First-principles data

r2SCAN run on BiAuAg₆ (P6̄m2) finished: imaginary dielectric function ε_2 (interband only) at 3 eV = 6.6, imaginary dielectric function ε_2 (interband only) at 5 eV = 4.1
r2SCAN run on Ni₆B₂P (Immm) finished: imaginary dielectric function ε_2 (interband only) at 0.5 eV = 97, imaginary dielectric function ε_2 (interband only) at 0.75 eV = 71, imaginary dielectric function ε_2 (interband only) at 1 eV = 41, imaginary dielectric function ε_2 (interband only) at 1.25 eV = 27, imaginary dielectric function ε_2 (interband only) at 1.5 eV = 23, imaginary dielectric function ε_2 (interband only) at 2 eV = 18
r2SCAN run on Y5Rh2Pt2 (Cmce) finished: imaginary dielectric function ε_2 (interband only) at 0.5 eV = 74, imaginary dielectric function ε_2 (interband only) at 0.75 eV = 48, imaginary dielectric function ε_2 (interband only) at 1 eV = 41, imaginary dielectric function ε_2 (interband only) at 1.25 eV = 32, imaginary dielectric function ε_2 (interband only) at 1.5 eV = 29, imaginary dielectric function ε_2 (interband only) at 2 eV = 17
r2SCAN run on Ni₅Hf₃ (Cmcm) finished: imaginary dielectric function ε_2 (interband only) at 0.5 eV = 87, imaginary dielectric function ε_2 (interband only) at 0.75 eV = 65, imaginary dielectric function ε_2 (interband only) at 1 eV = 54, imaginary dielectric function ε_2 (interband only) at 1.25 eV = 44, imaginary dielectric function ε_2 (interband only) at 1.5 eV = 32, imaginary dielectric function ε_2 (interband only) at 2 eV = 22